First-principles data

1. C-type Y2O3, point defect Cl_O: DFT (r2SCAN) (remark: this charge state isn't settled) nearest-neighbour Cl–Y distance, charge state 0 2.53 Å, displacement of Cl from the lattice site in charge state 0 0.36 Å